Relaxed structures from a DFT study of C substituting for Si at the coincidence interface of tetragonal MoSi2(110) with N-terminated TiN(111)

They can include metastable forms and reference structures, such as a clean host or a free molecule. Learned potentials proposed many of the starting structures, and made any amorphous part.

A periodic cell (CMo26N36Si51Ti27), relaxed in r2SCAN with the first 30 atoms held:
141
Lattice="9.0347 0 0 4.4959 7.8367 0 1.022 0.5919 23.6454" pbc="T T T"
Ti 1.481 0.875 19.153
Ti 4.508 0.895 19.246
Ti 7.517 0.874 19.198
Ti 2.994 3.488 19.2
Ti 5.972 3.499 19.177
Ti 9.009 3.476 19.153
Ti 4.486 6.066 19.177
Ti 10.533 6.091 19.246
Ti 7.482 6.087 19.255
N 4.514 2.606 20.216
N 9.011 5.101 20.225
N 6.029 5.245 20.211
N 12.02 5.245 20.216
N 7.388 7.903 20.225
N 10.524 2.616 20.314
N 10.594 7.89 20.313
N 7.52 2.629 20.369
N 13.536 7.84 20.369
Mo 9.047 1.76 21.849
Si 6.799 3.035 22.034
Si 11.227 3.023 22.005
Si 9.047 4.551 21.963
Si 13.53 7.013 22.034
Si 6.929 8.209 21.963
Si 11.17 8.223 22.036
Mo 4.515 1.828 22.251
Mo 6.718 5.645 22.257
Mo 11.346 5.633 22.251
Si 4.536 4.381 22.397
Si 8.975 6.952 22.472
Si 6.923 0.53 0.728
Si 9.111 1.798 0.669
Si 2.368 0.541 0.78
Si 4.628 1.808 0.779
Mo 2.352 3.116 0.832
Mo 6.889 3.11 0.758
Si 4.643 4.443 0.83
Si 9.162 4.41 0.78
Si 11.385 5.741 0.779
Mo 4.605 7.053 0.759
Mo 9.152 7.054 0.826
Si 6.849 5.72 0.872
Mo 8.03 1.172 3.042
Si 5.789 2.483 3.034
Si 8.01 3.765 3.04
Si 12.548 6.412 3.034
Si 5.731 7.7 3.04
Mo 3.514 1.166 3.064
Si 10.289 2.48 3.055
Si 3.477 3.767 3.055
Mo 5.757 5.088 3.063
Mo 10.274 5.094 3.064
Si 8.039 6.409 3.068
Si 10.268 7.701 3.062
Si 2.403 0.532 5.324
Si 6.93 0.534 5.317
Si 4.636 1.822 5.318
Si 9.151 1.821 5.325
Mo 2.381 3.132 5.328
Mo 6.904 3.133 5.323
Si 4.65 4.446 5.326
Si 9.172 4.445 5.325
Si 6.884 5.741 5.318
Si 11.401 5.74 5.318
Mo 4.632 7.055 5.323
Mo 9.156 7.056 5.326
Mo 3.529 1.175 7.593
Mo 8.061 1.189 7.604
Si 5.793 2.494 7.588
Si 10.295 2.483 7.627
Si 3.493 3.776 7.601
Si 8.036 3.796 7.618
Mo 5.78 5.101 7.577
Mo 10.289 5.102 7.593
Si 8.048 6.415 7.564
Si 12.56 6.409 7.588
Si 5.771 7.707 7.618
Si 10.294 7.715 7.612
Si 4.647 1.856 9.839
Mo 2.403 3.145 9.848
Mo 6.858 3.19 9.833
Si 4.647 4.445 9.782
Si 11.436 5.733 9.839
Si 6.936 5.77 9.816
Mo 4.659 6.987 9.833
Si 2.518 0.449 9.89
Si 6.964 0.554 9.852
Si 9.157 4.586 9.892
Mo 9.276 7.126 9.855
Si 9.099 1.791 9.969
C 9.909 7.492 11.784
Mo 1.385 0.885 12.046
Mo 8.973 3.385 12.047
Si 6.025 3.493 12.149
Si 4.508 6.113 12.149
Si 3.043 3.515 12.159
N 10.406 7.779 12.885
N 4.512 2.804 12.983
N 5.837 5.133 13.018
N 12.192 5.144 12.983
N 7.33 2.673 13.111
N 10.709 2.722 13.087
N 9.001 5.133 13.145
N 13.481 7.652 13.112
N 7.412 7.879 13.147
Ti 8.982 1.722 14.136
Ti 8.818 6.858 14.066
Ti 3.017 1.691 14.336
Ti 5.983 1.743 14.315
Ti 7.528 4.377 14.317
Ti 10.481 4.398 14.337
Ti 12.003 6.947 14.314
Ti 6.024 6.977 14.318
Ti 4.479 4.347 14.469
N 7.5 0.864 15.442
N 4.498 0.843 15.471
N 1.462 0.875 15.476
N 2.98 3.479 15.536
N 5.995 3.462 15.532
N 9.001 3.458 15.476
N 4.465 6.102 15.531
N 7.498 6.096 15.514
N 10.484 6.107 15.471
Ti 7.488 2.575 16.695
Ti 10.52 2.613 16.693
Ti 6.003 5.229 16.707
Ti 9.013 5.268 16.709
Ti 7.534 7.823 16.709
Ti 10.459 7.811 16.684
Ti 13.473 7.84 16.695
Ti 4.479 2.63 16.761
Ti 12.022 5.202 16.761
N 2.982 1.733 17.934
N 6.015 1.726 17.938
N 9.002 1.734 17.939
N 7.51 4.346 17.919
N 10.501 4.349 17.934
N 5.987 6.978 17.919
N 12.005 6.984 17.938
N 4.496 4.358 17.975
N 9.002 6.967 17.976

A periodic cell (CMo26N36Si51Ti27), relaxed in r2SCAN with the first 30 atoms held:
141
Lattice="9.0347 0 0 4.4959 7.8367 0 1.022 0.5919 23.6454" pbc="T T T"
Ti 1.481 0.875 19.153
Ti 4.508 0.895 19.246
Ti 7.517 0.874 19.198
Ti 2.994 3.488 19.2
Ti 5.972 3.499 19.177
Ti 9.009 3.476 19.153
Ti 4.486 6.066 19.177
Ti 10.533 6.091 19.246
Ti 7.482 6.087 19.255
N 4.514 2.606 20.216
N 9.011 5.101 20.225
N 6.029 5.245 20.211
N 12.02 5.245 20.216
N 7.388 7.903 20.225
N 10.524 2.616 20.314
N 10.594 7.89 20.313
N 7.52 2.629 20.369
N 13.536 7.84 20.369
Mo 9.047 1.76 21.849
Si 6.799 3.035 22.034
Si 11.227 3.023 22.005
Si 9.047 4.551 21.963
Si 13.53 7.013 22.034
Si 6.929 8.209 21.963
Si 11.17 8.223 22.036
Mo 4.515 1.828 22.251
Mo 6.718 5.645 22.257
Mo 11.346 5.633 22.251
Si 4.536 4.381 22.397
Si 8.975 6.952 22.472
Si 6.895 0.543 0.724
Si 9.086 1.81 0.662
Mo 6.863 3.125 0.744
Mo 4.578 7.066 0.742
Si 2.34 0.552 0.771
Si 4.604 1.821 0.775
Mo 2.324 3.127 0.818
Si 9.136 4.422 0.772
Si 4.616 4.457 0.827
Si 11.362 5.755 0.776
Mo 9.128 7.068 0.817
Si 6.823 5.736 0.865
Mo 3.463 1.189 3.043
Mo 7.98 1.193 3.019
Si 5.738 2.506 3.02
Si 10.235 2.501 3.042
Si 3.428 3.792 3.045
Si 7.964 3.791 3.027
Mo 5.706 5.113 3.043
Mo 10.226 5.117 3.042
Si 12.499 6.436 3.023
Si 5.681 7.724 3.031
Si 7.986 6.431 3.056
Si 10.219 7.724 3.056
Si 2.324 0.563 5.302
Si 6.859 0.568 5.296
Si 4.558 1.857 5.307
Si 9.084 1.857 5.324
Mo 2.302 3.176 5.294
Mo 6.841 3.171 5.276
Si 4.574 4.484 5.304
Si 9.096 4.481 5.306
Si 6.815 5.78 5.312
Si 11.327 5.776 5.305
Mo 4.56 7.094 5.302
Mo 9.084 7.084 5.296
Mo 3.461 1.25 7.498
Si 5.721 2.558 7.502
Mo 5.676 5.131 7.532
Mo 7.95 1.237 7.579
Si 10.208 2.504 7.627
Si 3.4 3.824 7.569
Si 7.952 3.852 7.585
Mo 10.187 5.145 7.564
Si 12.456 6.442 7.577
Si 7.913 6.494 7.579
Si 5.678 7.754 7.64
Si 10.194 7.764 7.572
Si 4.687 1.912 9.662
Mo 2.321 3.172 9.827
Mo 6.788 3.252 9.79
Si 4.542 4.498 9.762
Si 11.259 5.824 9.815
Si 6.755 5.9 9.786
Mo 4.474 7.013 9.8
Mo 8.99 7.206 9.758
Si 6.829 0.561 9.868
Si 9.02 1.774 9.937
Si 9.019 4.649 9.865
C 3.234 1.216 10.544
Mo 1.686 0.889 11.652
Mo 9.079 3.324 11.977
Si 6.073 3.511 12.136
Si 3.082 3.571 12.147
Si 4.546 6.174 12.147
Si 9.114 6.94 12.165
N 4.552 2.822 12.95
N 10.776 2.631 13.015
N 5.889 5.153 13
N 12.225 5.168 13.001
N 7.384 2.696 13.099
N 9.057 5.313 13.069
N 7.64 7.729 13.119
N 13.615 7.645 13.156
N 10.399 7.725 13.207
Ti 9.041 1.712 14.095
Ti 6.037 1.633 14.231
Ti 11.952 6.988 14.247
Ti 3.059 1.64 14.262
Ti 7.604 4.398 14.287
Ti 10.504 4.369 14.276
Ti 6.121 6.96 14.293
Ti 4.536 4.352 14.462
Ti 9.023 6.921 14.567
N 1.52 0.86 15.443
N 7.542 0.857 15.431
N 4.532 0.89 15.537
N 3.018 3.467 15.502
N 6.033 3.472 15.514
N 9.042 3.455 15.461
N 4.516 6.079 15.53
N 10.572 6.055 15.546
N 7.497 6.061 15.573
Ti 4.519 2.596 16.739
Ti 7.519 2.581 16.66
Ti 10.559 2.597 16.652
Ti 6.054 5.222 16.74
Ti 12.033 5.213 16.744
Ti 13.529 7.82 16.669
Ti 9.031 5.225 16.759
Ti 7.533 7.816 16.751
Ti 10.521 7.824 16.757
N 2.995 1.742 17.936
N 6.041 1.735 17.946
N 9.021 1.729 17.924
N 7.526 4.325 17.936
N 10.533 4.328 17.938
N 5.993 6.976 17.932
N 12.041 6.98 17.944
N 4.502 4.346 17.965
N 9.024 6.959 18.002

A periodic cell (CMo26N36Si51Ti27), relaxed in r2SCAN with the first 30 atoms held:
141
Lattice="9.0347 0 0 4.4959 7.8367 0 1.022 0.5919 23.6454" pbc="T T T"
Ti 1.481 0.875 19.153
Ti 4.508 0.895 19.246
Ti 7.517 0.874 19.198
Ti 2.994 3.488 19.2
Ti 5.972 3.499 19.177
Ti 9.009 3.476 19.153
Ti 4.486 6.066 19.177
Ti 10.533 6.091 19.246
Ti 7.482 6.087 19.255
N 4.514 2.606 20.216
N 9.011 5.101 20.225
N 6.029 5.245 20.211
N 12.02 5.245 20.216
N 7.388 7.903 20.225
N 10.524 2.616 20.314
N 10.594 7.89 20.313
N 7.52 2.629 20.369
N 13.536 7.84 20.369
Mo 9.047 1.76 21.849
Si 6.799 3.035 22.034
Si 11.227 3.023 22.005
Si 9.047 4.551 21.963
Si 13.53 7.013 22.034
Si 6.929 8.209 21.963
Si 11.17 8.223 22.036
Mo 4.515 1.828 22.251
Mo 6.718 5.645 22.257
Mo 11.346 5.633 22.251
Si 4.536 4.381 22.397
Si 8.975 6.952 22.472
Si 6.92 0.528 0.709
Si 9.109 1.796 0.66
Mo 6.886 3.109 0.736
Mo 4.603 7.051 0.737
Si 2.363 0.539 0.768
Si 4.628 1.807 0.769
Mo 2.347 3.112 0.814
Si 4.639 4.44 0.821
Si 9.158 4.406 0.767
Si 11.384 5.74 0.77
Mo 9.151 7.053 0.808
Si 6.846 5.718 0.861
Mo 3.508 1.163 3.033
Mo 8.025 1.168 3.008
Si 5.784 2.478 3.01
Si 10.282 2.474 3.034
Si 3.472 3.763 3.035
Si 8.005 3.762 3.021
Mo 5.75 5.083 3.033
Mo 10.269 5.089 3.033
Si 8.029 6.403 3.042
Si 12.542 6.408 3.011
Si 5.727 7.696 3.021
Si 10.265 7.698 3.041
Si 2.39 0.524 5.3
Si 6.928 0.532 5.294
Si 4.63 1.818 5.279
Si 9.148 1.818 5.29
Mo 2.369 3.125 5.288
Mo 6.892 3.133 5.278
Si 4.638 4.439 5.296
Si 9.158 4.436 5.3
Si 6.873 5.733 5.286
Si 11.396 5.735 5.279
Mo 4.628 7.043 5.278
Mo 9.141 7.047 5.269
Mo 3.526 1.171 7.527
Mo 8.015 1.162 7.511
Mo 5.762 5.09 7.534
Mo 10.285 5.099 7.527
Si 8.017 6.395 7.519
Si 10.275 7.704 7.5
Si 5.78 2.485 7.557
Si 10.279 2.473 7.618
Si 3.496 3.777 7.561
Si 8.03 3.754 7.59
Si 12.546 6.401 7.557
Si 5.732 7.722 7.59
Si 6.91 5.754 9.748
Mo 9.152 7.053 9.68
Si 2.458 0.516 9.761
Si 6.895 0.513 9.751
Si 4.644 1.793 9.815
Mo 6.892 3.129 9.821
Mo 2.468 3.182 9.791
Si 4.64 4.44 9.754
Si 9.185 4.5 9.761
Si 11.381 5.76 9.815
Mo 4.624 7.045 9.821
C 8.368 1.366 10.65
Mo 1.082 0.995 11.817
Mo 8.917 3.065 11.815
Si 3.023 3.504 12.142
Si 9.029 6.982 12.129
Si 6.034 3.498 12.153
Si 4.516 6.118 12.153
N 4.514 2.804 12.976
N 5.855 5.143 13.002
N 12.194 5.145 12.976
N 10.708 2.722 13.079
N 8.996 5.325 13.106
N 7.575 7.779 13.105
N 7.323 2.731 13.152
N 13.527 7.617 13.152
N 10.349 7.747 13.194
Ti 5.983 1.627 14.239
Ti 9.027 1.747 14.212
Ti 11.904 7.004 14.239
Ti 3.026 1.652 14.275
Ti 7.566 4.44 14.294
Ti 10.453 4.426 14.276
Ti 6.097 6.978 14.294
Ti 4.494 4.356 14.469
Ti 8.977 6.95 14.555
N 1.491 0.874 15.464
N 4.5 0.904 15.548
N 7.496 0.862 15.452
N 2.982 3.48 15.509
N 5.998 3.486 15.527
N 9.014 3.484 15.464
N 4.487 6.092 15.527
N 10.538 6.078 15.549
N 7.467 6.077 15.577
Ti 4.492 2.607 16.746
Ti 7.485 2.602 16.676
Ti 10.537 2.623 16.669
Ti 6.02 5.24 16.75
Ti 9.002 5.226 16.744
Ti 12.01 5.226 16.746
Ti 7.49 7.834 16.744
Ti 13.496 7.823 16.676
Ti 10.493 7.83 16.753
N 2.981 1.75 17.94
N 6.027 1.74 17.95
N 9.006 1.737 17.927
N 7.508 4.333 17.938
N 10.515 4.34 17.94
N 5.975 6.983 17.938
N 12.023 6.988 17.95
N 4.488 4.353 17.966
N 9.006 6.969 18

A periodic cell (CMo26N36Si51Ti27), relaxed in r2SCAN with the first 30 atoms held:
141
Lattice="9.0347 0 0 4.4959 7.8367 0 1.022 0.5919 23.6454" pbc="T T T"
Ti 1.481 0.875 19.153
Ti 4.508 0.895 19.246
Ti 7.517 0.874 19.198
Ti 2.994 3.488 19.2
Ti 5.972 3.499 19.177
Ti 9.009 3.476 19.153
Ti 4.486 6.066 19.177
Ti 10.533 6.091 19.246
Ti 7.482 6.087 19.255
N 4.514 2.606 20.216
N 9.011 5.101 20.225
N 6.029 5.245 20.211
N 12.02 5.245 20.216
N 7.388 7.903 20.225
N 10.524 2.616 20.314
N 10.594 7.89 20.313
N 7.52 2.629 20.369
N 13.536 7.84 20.369
Mo 9.047 1.76 21.849
Si 6.799 3.035 22.034
Si 11.227 3.023 22.005
Si 9.047 4.551 21.963
Si 13.53 7.013 22.034
Si 6.929 8.209 21.963
Si 11.17 8.223 22.036
Mo 4.515 1.828 22.251
Mo 6.718 5.645 22.257
Mo 11.346 5.633 22.251
Si 4.536 4.381 22.397
Si 8.975 6.952 22.472
Si 6.903 0.516 0.713
Si 9.092 1.784 0.655
Mo 6.869 3.097 0.74
Mo 4.587 7.039 0.741
Si 2.347 0.527 0.765
Si 4.612 1.796 0.772
Mo 2.331 3.101 0.815
Si 4.624 4.429 0.822
Si 9.141 4.395 0.765
Si 11.369 5.728 0.771
Mo 9.136 7.041 0.816
Si 6.831 5.706 0.861
Mo 3.476 1.14 3.037
Mo 7.994 1.145 3.015
Si 5.752 2.456 3.012
Si 10.249 2.451 3.027
Si 3.441 3.741 3.036
Si 7.973 3.738 3.023
Mo 5.719 5.061 3.038
Mo 10.237 5.066 3.04
Si 7.999 6.381 3.043
Si 12.511 6.385 3.009
Si 5.695 7.675 3.024
Si 10.235 7.676 3.046
Si 2.351 0.494 5.296
Si 6.88 0.497 5.293
Si 4.586 1.784 5.284
Si 9.097 1.785 5.302
Mo 2.331 3.089 5.288
Mo 6.849 3.091 5.288
Si 4.59 4.405 5.3
Si 9.111 4.403 5.29
Si 6.827 5.698 5.287
Si 11.351 5.704 5.287
Mo 4.579 7.019 5.285
Mo 9.1 7.022 5.282
Mo 3.457 1.128 7.548
Mo 5.693 5.039 7.531
Mo 10.216 5.048 7.504
Si 7.965 6.34 7.514
Si 5.684 7.662 7.539
Si 10.236 7.669 7.532
Mo 7.988 1.143 7.59
Si 10.227 2.449 7.601
Si 5.711 2.452 7.569
Si 3.411 3.719 7.56
Si 7.958 3.736 7.582
Si 12.483 6.351 7.578
Mo 9.148 6.949 9.647
Si 4.516 4.392 9.725
Si 6.939 8.055 9.718
Mo 2.222 3.122 9.783
Mo 6.745 3.125 9.828
Si 9.079 4.476 9.82
Si 6.843 5.629 9.783
Si 11.319 5.656 9.818
Mo 4.613 6.936 9.797
Si 6.871 0.37 9.851
Si 4.697 1.673 9.93
Si 8.918 1.721 10.006
C 3.185 1.735 10.968
Mo 1.513 1.116 11.815
Mo 8.97 3.347 12.032
Si 9.091 7.002 12.134
Si 5.953 3.457 12.191
Si 4.485 6.166 12.196
N 5.841 5.143 12.979
N 7.363 2.724 13.132
N 9.047 5.343 13.066
N 12.185 5.365 13.136
N 7.619 7.76 13.116
N 4.65 2.715 13.174
N 10.571 2.688 13.157
N 13.626 7.715 13.152
N 10.384 7.779 13.214
Ti 3.053 1.818 14.122
Ti 10.641 4.443 14.081
Ti 8.985 1.754 14.199
Ti 6.023 1.692 14.252
Ti 7.604 4.424 14.308
Ti 6.132 7.028 14.289
Ti 11.959 7.052 14.254
Ti 4.484 4.368 14.4
Ti 9.03 6.974 14.568
N 1.529 0.886 15.46
N 4.511 0.924 15.543
N 7.525 0.885 15.504
N 3.002 3.503 15.478
N 6.027 3.518 15.545
N 9.033 3.508 15.483
N 4.533 6.116 15.545
N 10.569 6.085 15.534
N 7.496 6.1 15.566
Ti 10.553 2.634 16.643
Ti 4.515 2.609 16.739
Ti 7.496 2.599 16.713
Ti 9.025 5.242 16.748
Ti 12.016 5.243 16.731
Ti 6.064 5.257 16.736
Ti 13.52 7.844 16.702
Ti 7.518 7.841 16.756
Ti 10.55 7.86 16.787
N 9.023 1.747 17.928
N 2.989 1.765 17.935
N 10.535 4.345 17.937
N 7.523 4.351 17.939
N 5.995 6.985 17.938
N 6.029 1.754 17.965
N 4.496 4.359 17.96
N 9.023 6.976 17.992
N 12.04 6.986 17.957

A periodic cell (CMo26N36Si51Ti27), relaxed in r2SCAN with the first 30 atoms held:
141
Lattice="9.0347 0 0 4.4959 7.8367 0 1.022 0.5919 23.6454" pbc="T T T"
Ti 1.481 0.875 19.153
Ti 4.508 0.895 19.246
Ti 7.517 0.874 19.198
Ti 2.994 3.488 19.2
Ti 5.972 3.499 19.177
Ti 9.009 3.476 19.153
Ti 4.486 6.066 19.177
Ti 10.533 6.091 19.246
Ti 7.482 6.087 19.255
N 4.514 2.606 20.216
N 9.011 5.101 20.225
N 6.029 5.245 20.211
N 12.02 5.245 20.216
N 7.388 7.903 20.225
N 10.524 2.616 20.314
N 10.594 7.89 20.313
N 7.52 2.629 20.369
N 13.536 7.84 20.369
Mo 9.047 1.76 21.849
Si 6.799 3.035 22.034
Si 11.227 3.023 22.005
Si 9.047 4.551 21.963
Si 13.53 7.013 22.034
Si 6.929 8.209 21.963
Si 11.17 8.223 22.036
Mo 4.515 1.828 22.251
Mo 6.718 5.645 22.257
Mo 11.346 5.633 22.251
Si 4.536 4.381 22.397
Si 8.975 6.952 22.472
Si 6.917 0.527 0.717
Si 9.107 1.795 0.662
Mo 6.883 3.107 0.744
Mo 4.6 7.05 0.744
Si 2.36 0.538 0.772
Si 4.625 1.806 0.773
Mo 2.345 3.112 0.821
Si 4.637 4.439 0.827
Si 9.155 4.406 0.772
Si 11.382 5.739 0.773
Mo 9.148 7.052 0.815
Si 6.842 5.716 0.866
Mo 3.502 1.16 3.042
Mo 8.02 1.166 3.019
Si 5.776 2.477 3.021
Si 10.279 2.474 3.047
Si 3.467 3.761 3.048
Si 7.998 3.759 3.028
Mo 5.743 5.08 3.049
Mo 10.263 5.086 3.042
Si 8.024 6.401 3.049
Si 12.537 6.403 3.021
Si 5.72 7.693 3.028
Si 10.261 7.697 3.044
Si 2.385 0.524 5.297
Si 6.915 0.526 5.288
Si 4.619 1.821 5.304
Si 9.134 1.811 5.303
Mo 2.366 3.123 5.304
Mo 6.887 3.122 5.299
Si 4.621 4.43 5.335
Si 9.156 4.434 5.297
Si 6.867 5.731 5.304
Si 11.392 5.726 5.304
Mo 4.615 7.046 5.299
Mo 9.145 7.05 5.276
Mo 3.497 1.157 7.534
Mo 10.257 5.083 7.534
Si 8.037 6.408 7.49
Si 10.292 7.714 7.527
Mo 8.03 1.171 7.589
Si 5.749 2.487 7.582
Si 10.267 2.467 7.582
Si 8.025 3.776 7.569
Mo 5.763 5.091 7.555
Si 12.533 6.375 7.583
Si 5.748 7.708 7.569
Si 3.477 3.767 7.712
Si 7.121 5.878 9.708
Mo 9.214 7.09 9.675
Si 2.495 0.488 9.842
Si 6.901 0.519 9.826
Si 4.583 1.916 9.809
Mo 2.258 3.061 9.829
Mo 6.767 3.306 9.799
Si 9.179 4.548 9.842
C 5.508 4.943 9.814
Si 11.457 5.648 9.81
Mo 4.714 6.85 9.8
Si 9.06 1.769 9.993
Mo 1.388 0.908 12.015
Mo 8.993 3.378 12.017
Si 3.046 3.517 12.101
Si 9.134 7.045 12.098
Si 6.035 3.481 12.159
Si 4.502 6.128 12.159
N 4.516 2.812 12.968
N 5.853 5.143 12.991
N 12.201 5.143 12.969
N 9.033 5.356 13.049
N 7.621 7.797 13.049
N 7.338 2.698 13.124
N 10.722 2.73 13.083
N 13.506 7.647 13.125
N 10.388 7.769 13.206
Ti 9.007 1.736 14.104
Ti 5.999 1.648 14.253
Ti 3.029 1.683 14.287
Ti 7.583 4.424 14.273
Ti 10.481 4.413 14.288
Ti 6.092 7.002 14.272
Ti 11.93 7.008 14.253
Ti 4.499 4.359 14.463
Ti 8.961 6.94 14.498
N 7.513 0.871 15.441
N 1.487 0.876 15.461
N 4.5 0.895 15.539
N 2.994 3.487 15.517
N 6.002 3.488 15.522
N 9.014 3.479 15.461
N 4.491 6.095 15.522
N 10.531 6.083 15.54
N 7.474 6.082 15.57
Ti 7.493 2.603 16.675
Ti 10.53 2.619 16.659
Ti 6.024 5.242 16.722
Ti 13.501 7.83 16.675
Ti 4.493 2.611 16.75
Ti 9.012 5.243 16.753
Ti 12.014 5.224 16.751
Ti 7.512 7.834 16.753
Ti 10.486 7.826 16.752
N 2.982 1.748 17.938
N 6.028 1.743 17.946
N 9.005 1.736 17.927
N 7.512 4.338 17.931
N 10.514 4.342 17.938
N 5.98 6.984 17.93
N 12.025 6.987 17.945
N 4.494 4.356 17.963
N 9.004 6.968 18.002

A periodic cell (CMo26N36Si51Ti27), relaxed in r2SCAN with the first 30 atoms held:
141
Lattice="9.0347 0 0 4.4959 7.8367 0 1.022 0.5919 23.6454" pbc="T T T"
Ti 1.481 0.875 19.153
Ti 4.508 0.895 19.246
Ti 7.517 0.874 19.198
Ti 2.994 3.488 19.2
Ti 5.972 3.499 19.177
Ti 9.009 3.476 19.153
Ti 4.486 6.066 19.177
Ti 10.533 6.091 19.246
Ti 7.482 6.087 19.255
N 4.514 2.606 20.216
N 9.011 5.101 20.225
N 6.029 5.245 20.211
N 12.02 5.245 20.216
N 7.388 7.903 20.225
N 10.524 2.616 20.314
N 10.594 7.89 20.313
N 7.52 2.629 20.369
N 13.536 7.84 20.369
Mo 9.047 1.76 21.849
Si 6.799 3.035 22.034
Si 11.227 3.023 22.005
Si 9.047 4.551 21.963
Si 13.53 7.013 22.034
Si 6.929 8.209 21.963
Si 11.17 8.223 22.036
Mo 4.515 1.828 22.251
Mo 6.718 5.645 22.257
Mo 11.346 5.633 22.251
Si 4.536 4.381 22.397
Si 8.975 6.952 22.472
Si 6.929 0.513 0.723
Si 9.118 1.782 0.666
Mo 6.895 3.095 0.75
Si 2.372 0.526 0.778
Si 4.635 1.793 0.777
Mo 2.357 3.099 0.826
Si 4.649 4.424 0.829
Si 9.167 4.394 0.777
Si 11.391 5.726 0.778
Mo 4.612 7.035 0.753
Mo 9.159 7.039 0.82
Si 6.856 5.704 0.869
Mo 8.042 1.143 3.032
Si 5.801 2.452 3.025
Si 8.022 3.735 3.036
Si 12.56 6.382 3.03
Si 5.741 7.67 3.038
Mo 3.524 1.135 3.054
Si 10.299 2.449 3.051
Si 3.487 3.737 3.051
Mo 5.767 5.056 3.054
Mo 10.285 5.065 3.054
Si 8.048 6.378 3.059
Si 10.281 7.671 3.056
Si 2.413 0.487 5.32
Si 6.952 0.491 5.309
Si 4.651 1.779 5.304
Si 9.169 1.774 5.325
Mo 2.395 3.089 5.311
Mo 6.922 3.088 5.313
Si 4.662 4.401 5.32
Si 9.19 4.401 5.316
Si 6.896 5.695 5.306
Si 11.421 5.698 5.312
Mo 4.647 7.011 5.313
Mo 9.172 7.011 5.307
Si 8.06 6.354 7.534
Mo 3.535 1.13 7.56
Mo 8.083 1.125 7.611
Si 5.807 2.435 7.58
Si 10.315 2.423 7.634
Si 3.509 3.717 7.588
Si 8.057 3.732 7.597
Mo 5.793 5.044 7.559
Mo 10.327 5.036 7.574
Si 12.594 6.353 7.615
Si 5.779 7.643 7.636
Si 10.331 7.665 7.558
Si 4.653 4.356 9.744
Mo 9.213 7.01 9.682
Si 4.689 1.737 9.821
Mo 6.882 3.112 9.802
Si 9.2 4.49 9.838
Si 7.018 5.663 9.779
Si 2.563 0.44 9.854
Si 6.951 0.45 9.881
Mo 2.436 3.096 9.859
Si 11.434 5.712 9.866
Mo 4.782 6.87 9.934
Si 9.077 1.695 10.051
C 5.611 6.212 11.751
Mo 9.011 3.414 12.047
Mo 1.377 0.793 12.065
Si 6.036 3.44 12.075
Si 9.116 7.067 12.111
Si 3.023 3.614 12.186
N 5.92 5.302 12.681
N 4.535 2.894 12.947
N 10.701 2.684 13.081
N 7.316 2.767 13.131
N 9.021 5.354 13.071
N 7.674 7.829 13.07
N 12.011 5.096 13.17
N 10.371 7.796 13.193
N 13.373 7.891 13.153
Ti 8.983 1.805 14.139
Ti 5.98 7.043 14.097
Ti 12.048 6.993 14.067
Ti 5.981 1.639 14.255
Ti 3.011 1.652 14.277
Ti 7.602 4.424 14.321
Ti 10.482 4.408 14.306
Ti 4.42 4.397 14.442
Ti 8.989 6.906 14.518
N 7.48 0.88 15.446
N 1.486 0.877 15.452
N 4.493 0.903 15.529
N 3.003 3.49 15.525
N 5.981 3.515 15.497
N 8.986 3.503 15.512
N 4.471 6.126 15.466
N 7.441 6.114 15.542
N 10.513 6.086 15.557
Ti 4.51 2.617 16.747
Ti 7.468 2.638 16.692
Ti 10.519 2.646 16.683
Ti 6.019 5.262 16.701
Ti 11.972 5.253 16.742
Ti 7.511 7.844 16.739
Ti 13.495 7.844 16.65
Ti 8.992 5.221 16.8
Ti 10.474 7.849 16.755
N 6.018 1.743 17.949
N 9.004 1.739 17.922
N 2.979 1.753 17.931
N 7.49 4.353 17.94
N 5.968 6.992 17.919
N 12.028 6.993 17.942
N 10.514 4.348 17.954
N 4.487 4.373 17.956
N 9.001 6.969 17.994
